DFT results

r2SCAN ΔSCF predicts that the (Ca(Ga)–F(O)) defect complex in monoclinic gallia (charge 0, on the O site with 3 Ga at 1.84 to 1.94 Å and the Ga site with 6 O at 1.94 to 2.07 Å, atom: Ca with 5 O at 2.15 to 2.31 Å and 1 F at 2.25 Å, part of the defect) (remark: such values missed their lab check, which had only other elements) has a Ca 2p core-level binding energy shift relative to substitutional Ca on the Ga site in charge state -1 of 0.86 eV, an initial-state contribution to the Ca 2p core-level shift relative to substitutional Ca on the Ga site in charge state -1 of 0.81 eV and a final-state relaxation contribution to the Ca 2p BE shift (reference: Ca on the Ga sublattice at charge -1) of 0.05 eV.
PBEsol ΔSCF on r2SCAN geometries gives the (Ca(Ga)–F(N)) defect complex in wurtzite gallium(III) nitride (charge -1, atom: Ca with 1 F at 2.14 Å and 3 N at 2.21 to 2.26 Å, part of the defect) (remark: such values missed their lab check, which had only other elements) a Ca 2p core-level binding energy shift relative to substitutional Ca on the Ga site in charge state -1 of 0.34 eV.
PBEsol ΔSCF on r2SCAN geometries gives C on O's site next to Ca on Al's site in α-Al2O3 (R-3c) (charge +1, atom: Ca with 5 O at 2.11 to 2.54 Å and 1 C at 2.46 Å, part of the defect) (remark: such values missed their lab check, which had only other elements) a Ca 2p core-level binding energy shift relative to substitutional Ca on the Al site in charge state -1 of 1.65 eV.